First-principles data

| Crystal | System | Method | Remark | Share of the named motion in the band [%] |
|---|---|---|---|---|
| surface-hydroxylated α-Al<sub>2</sub>O<sub>3</sub>(0001) with bridge-bonded OH at an areal density of 15.3 nm⁻² | band of the skeletal bend at C bonded to three C and Ru (mixed with the C-C stretch of CH2 bonded to two C; rock of CH3 bonded to C; the higher in wavenumber of 2 such; one mode per cell) at the reacting site after the step O-H* + Ru(EtCp)2 → O-Ru(EtCp)* + EtCpH, slab model with a cell area of 1.4 nm² | r2SCAN+rVV10 | the product may have lower forms | 24 |
| α-cristobalite SiO2(101) with 4.9 single silanols per nm² | band of the torsion of OH bonded to Zr (one mode per cell) at the reacting site before the step Zr-O-H* + Hf(NMe2)4 → Zr-O-Hf(NMe2)3* + HNMe2 (earlier: ZrCl4 binds at O-H and loses Cl as HCl, then H2O replaces the grafted group's Cl with OH, releasing HCl (three times)), 1.6 nm² cell | r2SCAN+rVV10 | less sure, as it couples to atoms that were held | 74 |
| hydroxylated monoclinic HfO2(-111), with 2.3 terminal OH and 2.3 bridging OH per nm² | band of the torsion of OH bonded to Hf (mixed with the Hf-O stretch of OH bonded to Hf; one mode per cell) at the reacting site before the step O-H* + AlEt3 → O-AlEt2* + C2H6, 1.3 nm² cell | r2SCAN+rVV10 | - | 57 |
| Ge(100)-2×1 saturated with one SH and one H per dimer (SH groups aligned on one side of the row) | band of the rock of CH3 bonded to Si (mixed with the antisymmetric Si-C stretch of CH3 bonded to Si; bend of SH bonded to Ge; the 2nd highest in wavenumber of 3 such; 2 modes per cell) at the reacting site after the step S-H* + SiMe3(NMe2) → S-SiMe3* + HNMe2, slab model with a cell area of 1.3 nm² | r2SCAN+rVV10 | the product may have lower forms | 44 |